Formula  Space group  System  Functional  Result
praseodymium arsenide(110) surface  Fm-3m  PrAs termination above PrAs  r²SCAN+rVV10  outer atoms move out from slab middle (Pr) -0.17 Å; outer atoms move out from slab middle (As) 0.02 Å
HgSe3Zn2(010) surface  Cc  HgZnSe termination above Se  r²SCAN+rVV10  outer atoms move out from slab middle (Hg) -0.48 Å; outer atoms move out from slab middle (Zn) -0.56 Å; outer atoms move out from slab middle (Se) 0.14 Å
Heusler AlNi2Zr(110) surface  -  AlNi2Zr termination above AlNi2Zr  r²SCAN  outer atoms move out from slab middle (Ni) -0.15 Å; outer atoms move out from slab middle (Zr) 0.16 Å; outer atoms move out from slab middle (Al) -0.06 Å
Li5NBr2  Immm  (001) surface, ending in Br over 2 Li  r²SCAN  outer atoms move out from slab middle (Br) -0.05 Å
GaIr2SiSr(112) surface  P4/nmm  Si termination above Ir  r²SCAN  outer atoms move out from slab middle (Si) -0.25 Å
BaLa2Cr2TiO9  Cmmm  (110) surface, ending in half a plane of BaO over CrO2  r²SCAN+U  outer atoms move out from slab middle (O) -0.49 Å; outer atoms move out from slab middle (Ba) -0.05 Å
IMo3S3(01-12) surface  R-3  I (out of MoI) termination above S, Mo (out of MoI) and Mo  r²SCAN  outer atoms move out from slab middle (I) 0.08 Å
CrN2Sc(10-11) surface  R-3m  a half-occupied layer of Cr termination above N  r²SCAN  outer atoms move out from slab middle (Cr) -0.35 Å
γ-CoV2O6  P-1  (010) surface, ending in O (out of 3 O) over 2 O (out of 3 O) and V  r²SCAN+U  outer atoms move out from slab middle (O) 0.00 Å
Dy3GaS6  Cmc21  (110) surface, ending in S over Dy, S and S  r²SCAN  outer atoms move out from slab middle (S) 0.04 Å
antifluorite sodium telluride(111) surface  -  Na termination above Te  r²SCAN+rVV10  outer atoms move out from slab middle (Na) -0.13 Å
BiIn3S6  P21/m  (10-1) surface, ending in S over S and In  r²SCAN+rVV10  outer atoms move out from slab middle (S) 0.07 Å